formula	space group	system	method	result
Ba2Cd3Ge	R-3m	-	DFT (PBEsol)	density 7.007 g/cm³; mean distance to the nearest neighbour 3.182 Å; lattice constant a 5.977 Å; mean distance from the Cd site to its 6 nearest neighbours 3.039 Å
Ag1 Li1 Te1	F4̄3m	-	r2SCAN meta-GGA	density 5.624 g/cm³; mean distance to the nearest neighbour 2.854 Å; lattice constant a 6.591 Å; mean distance from the Te site to its 8 nearest neighbours 2.854 Å
Ni2 Ti1	Fd3̄m	-1.6% uniaxial deformation along [001]	r2SCAN meta-GGA	density 7.522 g/cm³; mean distance to the nearest neighbour 2.465 Å; shortest distance from Ni to its first shell of neighbours 2.337 Å; longest distance from Ni to its first shell of neighbours 2.362 Å; mean transverse strain 0.522 %
Cu6S2Se	I4/mmm	-	r2SCAN meta-GGA	density 6.564 g/cm³; mean distance to the nearest neighbour 2.395 Å; lattice constant a 3.934 Å; lattice constant c 17.14 Å; mean distance from the Cu site to its first shell of neighbours 2.633 Å
Mg1 Se5 Sn2 Zn2	R3m	-	r2SCAN meta-GGA	density 5.831 g/cm³; mean distance to the nearest neighbour 2.778 Å; lattice constant a 3.963 Å; lattice constant c 49.45 Å; mean distance from the Zn site to its 6 nearest neighbours 2.722 Å
As4 Be1 Si2 Sr1	I4̄	-	r2SCAN meta-GGA	density 4.113 g/cm³; mean distance to the nearest neighbour 2.426 Å; lattice constant a 6.302 Å; lattice constant c 9.199 Å; mean distance from the Sr site to its 4 nearest neighbours 2.956 Å
Al2 Ga1 Hf1	I4/mmm	-	r2SCAN meta-GGA	density 7.377 g/cm³; mean distance to the nearest neighbour 2.747 Å; lattice constant a 3.885 Å; lattice constant c 9.012 Å; mean distance from the Hf site to its 12 nearest neighbours 2.899 Å
As1 Ba2 Bi1 O1 Sr2	Imm2	-	HSE06 hybrid DFT	density 5.422 g/cm³; mean distance to the nearest neighbour 2.838 Å; lattice constant a 5.048 Å; lattice constant b 5.078 Å; lattice constant c 17.92 Å; mean distance from Sr to its nearest neighbour 2.475 Å
Al4 As1 P1 Sb2	I4̄	-	r2SCAN meta-GGA	density 3.758 g/cm³; mean distance to the nearest neighbour 2.473 Å; lattice constant a 5.879 Å; lattice constant c 11.69 Å; mean distance from the Al site to its 4 nearest neighbours 2.546 Å
In3 P2 Sb1	Imm2	-	r2SCAN meta-GGA	density 5.112 g/cm³; mean distance to the nearest neighbour 2.601 Å; lattice constant a 4.324 Å; lattice constant b 12.98 Å; lattice constant c 6.115 Å; mean distance from the Sb site to its 4 nearest neighbours 2.800 Å
S5 Se1 W2 Zr1	Cm	-	r2SCAN+rVV10	density 6.354 g/cm³; mean distance to the nearest neighbour 2.455 Å; lattice constant a 13.52 Å; lattice constant b 3.341 Å; lattice constant c 8.603 Å; β of the conventional cell 110.2 °
S5 Se2 Sn7	R3̄m	-	r2SCAN meta-GGA	density 5.396 g/cm³; mean distance to the nearest neighbour 2.923 Å; lattice constant a 4.151 Å; lattice constant c 71.10 Å; mean distance from the Sn site to its 6 nearest neighbours 2.935 Å